Calculated properties

formula; space group; case; method; theoretical energy gap [eV]; experiment
MgAgAs-type TmAuSn; -; (110) surface plane, t_film = 4.7 Å; DFT-PBEsol; 0.0; -
Mg2PtAl; P6_3/mmc; (11-20) surface plane, t_film = 10.9 Å; DFT-HSE06; 0.0; -
TaMo; Pmmm; -; DFT-r2SCAN; 0.0; -
ScAgSe2; P-3m1; (10-10) surface plane, t_film = 13.4 Å; DFT-HSE06; 1.8; -
ordered In0.625Ga0.375Te0.25Se0.5S0.25; Pm; -; rev-vdW-DF2; 0.3; -
Mg2Y; I41/amd; (001) surface, 13.8 Å film; DFT-HSE06; 0.0; -
Al5As3Sb2; Cm; -; HSEsol; 1.6; -
Ti2WCu; P4/mmm; (110) surface plane, t_film = 4.5 Å; DFT-HSE06; 0.0; -
CdPbS2; C2/m; -; r2SCAN+rVV10; 0.9; -
zirconium monogermanide; Pnma; (001) surface plane, t_film = 13.4 Å; DFT-HSE06; 0.0; bulk ZrGe (Pnma): band gap 0 eV (metallic, no gap)
Al2CS; I-42d; (110) surface plane, t_film = 8.9 Å; DFT-HSE06; 1.8; -
Sn2GeSi; P21/m; (010) surface, 6.4 Å film, hydrogen-capped; DFT (LDA); 1.1; -
TaWMo; Fmm2; (100) surface plane, t_film = 6.4 Å; DFT-r2SCAN; 0.0; -
CsAuClF2; C2/m; (100) surface plane, t_film = 9.4 Å; HSEsol; 2.3; -
Cu2CdGeTe4; Fmm2; -; DFT-PBEsol; 0.0; -
HfS2Cl2; C2/m; -; HSE06+D3(BJ); 2.6; -